Computed values

Compound & Symmetry & Method & Ratio of shear modulus times atomic spacing to surface energy by the RPA \\
\hline
CsCl-type IrAl & - & derived from VASP (r2SCAN), and from the RPA on the lowest face (on RPBE's orbitals, with r2SCAN's relaxation) & 14.3 \\
HfAu & P4/nmm & derived from our DFT code (r2SCAN), and from the RPA on the lowest face (on RPBE's orbitals, with r2SCAN's relaxation) & 10.2 \\
Sr$_{2}$Zn$_{2}$Al & Immm & derived from our DFT code (r2SCAN), and from the RPA on the lowest face (on RPBE's orbitals, with r2SCAN's relaxation) & 9.4 \\